Computed values

| Formula | Symmetry | Functional | 450 nm reflectance [%] | 550 nm reflectance [%] | 633 nm reflectance [%] | 650 nm reflectance [%] |
|---|---|---|---|---|---|---|
| CuHTe | P-1, #2 | r2SCAN+rVV10 | 17 | 36 | 40 | 42 |
| La5AsSe4 | I4/mmm | r2SCAN+rVV10 | 19 | 19 | 17 | 18 |
| Ta$_{8}$B$_{11}$ | Imm2, #44 | r2SCAN | 50 | 52 | 53 | 53 |
| Mg$_{2}$AgSn$_{2}$ | Cmmm, #65 | r2SCAN | 78 | 84 | 90 | 90 |
| Zr$_{3}$Ir$_{2}$Zn | Pmma, #51 | r2SCAN | 50 | 56 | 58 | 58 |
| ZrPdZn | Immm, #71 | r2SCAN | 56 | 57 | 61 | 61 |
| PaRu$_{3}$H | Pm-3m, #221 | r2SCAN | 45 | 56 | 57 | 58 |
| Pr$_{2}$Pt$_{2}$In | P4/mbm, #127 | r2SCAN | 47 | 47 | 52 | 52 |
| AgNi$_{5}$Te$_{8}$ | F-43m, #216 | r2SCAN | 48 | 52 | 56 | 57 |
| Ca3Cu4Al2 | C2/m | r2SCAN | 64 | 66 | 63 | 63 |
| Ti2IrS6 | C2/m | r2SCAN+rVV10 | 35 | 34 | 35 | 34 |
| Y$_{5}$RuRh$_{2}$ | Pbam, #55 | r2SCAN | 54 | 52 | 52 | 52 |